## HfZr2TiO8 in I-42m, No. 121, biaxial ε∥ = +1%, (001) plane
HSE06 results
mean atomic volume: 11.1 Å³ per atom

## CuNO3 in R-3c, No. 167
PBEsol+U results
remark: doubtful
average electron effective mass: 2.22 m_e

## WMo3 in C2/m
r2SCAN results
lattice parameter along the a axis: 5.460 Å
b-axis length: 8.930 Å
cell length c: 3.155 Å
volumetric mass density: 12.47 g/cm3
mean NN distance: 2.730 Å
average bond length from W to its 8 closest atoms: 2.733 Å

## AgPdSn in Pmc2_1, No. 26, fixed AgInSn cell
r2SCAN results
mean NN distance: 2.773 Å
average Pd-site bond length (7 nearest neighbors): 2.864 Å

## Ta2Al3Pb in Fmmm, No. 69
optB88-vdW results
E_f: 0.17 eV per atom

## W2AuPd3 in Pmm2, No. 25, ε_[001] = +0.8%, uniaxial
r2SCAN results
remark: without LO-TO splitting
top zone-centre optical mode: 211 cm^-1

## FeInAl2 in I4/mmm, No. 139
PBEsol results
bulk elastic modulus: 119 GPa

## NaBeAs in P-6m2
MACE-MPA-0 (machine-learned potential) results
E_f: -0.39 eV per atom

## HfMo2CN2 in I4mm, No. 107
optPBE-vdW results
E_f: -0.70 eV per atom

## Pt2CuAl in Pmmm, No. 47
LDA results
remark: doubtful
Fermi velocity averaged over the Fermi surface: 8.562 10⁵ m/s

## W2Mo4Co3Ru in Amm2, No. 38
r2SCAN results
volumetric mass density: 12.09 g/cm3
mean NN distance: 2.605 Å
lattice parameter along the a axis: 4.443 Å
b-axis length: 4.444 Å
cell length c: 14.33 Å
average bond length from Co to its 14 closest atoms: 2.778 Å

## Mg6Ga2N in Fm-3m
PBEsol results
bulk elastic modulus: 56 GPa